Task: estimate the rMS-RPBEl result for LaPt2Zn3 (P6/mmm) (remark: doubtful: it includes the strain energy of another functional's geometry).
Answer: E_form -0.72 eV atom⁻¹

Q: What does revTPSS give for Ga5AlN4P2 (R3) (remark: doubtful: it includes the strain energy of another functional's geometry)?
A: The E_form is -0.36 eV atom⁻¹.

Task: estimate the BLYP result for CoNi5Si3 (Amm2) (remark: doubtful: it includes the strain energy of another functional's geometry).
Answer: E_form -0.27 eV atom⁻¹

Task: estimate the r²SCAN result for Nb3Cr3Ge2 (R32).
Answer: E_form -0.08 eV atom⁻¹

Task: estimate the optB88-vdW result for MgHf2Pt4Zn (R-3m).
Answer: E_form -0.97 eV atom⁻¹

Q: What does LDA give for NbAs2 (C2/m) (initialized in the C2/m phase) (remark: doubtful: it includes the strain energy of another functional's geometry)?
A: The E_form is -0.58 eV atom⁻¹.

Q: What does MACE-MPA-0 (machine-learned potential) give for Mo4CoGaS8 (F-43m)?
A: The E_form is -0.67 eV atom⁻¹.

Task: estimate the r²SCAN result for Ru5Co (Pmmm) (remark: doubtful: it includes the strain energy of another functional's geometry).
Answer: E_form 0.20 eV atom⁻¹

Q: What does SCAN give for La2Li3AlSn4 (P-4m2) (remark: doubtful: it includes the strain energy of another functional's geometry)?
A: The E_form is -0.66 eV atom⁻¹.

Task: estimate the PBEsol result for Gd2NiAl4Si2 (I4/mmm).
Answer: E_form -0.65 eV atom⁻¹

Q: What does r²SCAN give for TaNb2SiC4 (P3m1) (P3m1 site ordering, fraction of unlike pairs = 10%)?
A: The E_form is -0.06 eV atom⁻¹.

Q: What does PBEsol give for PdAu2In6 (C2/c)?
A: The E_form is -0.33 eV atom⁻¹.

Task: estimate the SevenNet-0 (machine-learned potential) result for Ca2ReRh3 (R-3m).
Answer: E_form -0.29 eV atom⁻¹

Q: What does PBEsol give for Rb4NaH5 (R-3m)?
A: The E_form is -0.16 eV atom⁻¹.

Q: What does PET-OMat-S (machine-learned potential) give for Fe2Hf3Si4 (C2/m)?
A: The E_form is -0.71 eV atom⁻¹.

Q: What does r²SCAN give for Pd2CuPb (Pmmn)?
A: The E_form is -0.17 eV atom⁻¹.